We ran DD-PBE0 on HSE06 geometries on Al on Hf's site next to F on O's site in HfO2 (Pca21) (charge -1, spin 1/2, on the O site with 3 Hf at a mean 2.10 Å, about C1 symmetry) (remark: this charge is never the stable one; the electron may be partly the host's own) and found that its net spin on all the Al atoms is 0.00 electrons, its net spin on all the F atoms is 0.07 electrons, its net spin on all the Hf atoms is 0.62 electrons and its net spin on all the O atoms is 0.32 electrons.

We ran DFT-HSE06 on Zn on Al's site next to Zn on Al's site in alpha-Al2O3 (R-3c) (charge 0, spin 1, about Ci symmetry) (remark: HSE06, which gave the structure, may spread the hole too far) and found that its net spin on all the Al atoms is -0.03 electrons, its net spin on all the O atoms is 1.90 electrons and its net spin on all the Zn atoms is 0.13 electrons.

We ran DFT-HSE06 on Al_{C}-Be_{C} in diamond (carbon) (charge 0, spin 1/2, about Cs symmetry) and found that its net spin on all the Al atoms is 0.05 electrons, its net spin on all the Be atoms is 0.01 electrons and its net spin on all the C atoms is 0.94 electrons.

When Hf_{Al}-Ti_{Al} in wurtzite aluminium nitride (P63mc) (charge -1, spin 3/2, about C1 symmetry) is calculated with DFT-HSE06 (remark: the ground state is unsure), the net spin on all the Al atoms is 0.35 electrons, the net spin on all the Hf atoms is 0.46 electrons, the net spin on all the N atoms is 0.52 electrons and the net spin on all the Ti atoms is 1.67 electrons.

When Al_{Si}-Hf_{Si} in beta-trisilicon tetranitride (charge 0, spin 1/2, about Cs symmetry) is calculated with PBEsol on HSE06 geometries, the net spin on all the Al atoms is 0.00 electrons, the net spin on all the Hf atoms is 0.00 electrons, the net spin on all the N atoms is 0.99 electrons and the net spin on all the Si atoms is 0.01 electrons.

When Al_{La}-V_{O} in hexagonal lanthanum(III) oxide (P-3m1) (charge -1, spin 1/2, on the O site with 4 La at a mean 2.39 Å, about Cs symmetry) is calculated with DD-PBE0 on HSE06 geometries, the net spin on all the Al atoms is 0.00 electrons, the net spin on all the La atoms is 0.61 electrons and the net spin on all the O atoms is 0.39 electrons.

When Al_{Zr}-Ta_{Hf} in hafnium zirconate (Pc) (polar orthorhombic phase, Hf and Zr in alternate (001) planes, charge -1, spin 1/2, about C1 symmetry) is calculated with PBEsol on HSE06 geometries, the net spin on all the Al atoms is 0.00 electrons, the net spin on all the Hf atoms is 0.08 electrons, the net spin on all the O atoms is 0.26 electrons, the net spin on all the Ta atoms is 0.54 electrons and the net spin on all the Zr atoms is 0.12 electrons.

We ran r2SCAN on HSE06 geometries on Al_{Zr}-Y_{Zr} in m-zirconium oxide (charge -1, spin 1/2, about C1 symmetry) (remark: this charge is never the stable one) and found that its net spin on all the Al atoms is -0.01 electrons, its net spin on all the O atoms is 1.02 electrons, its net spin on all the Y atoms is 0.01 electrons and its net spin on all the Zr atoms is -0.02 electrons.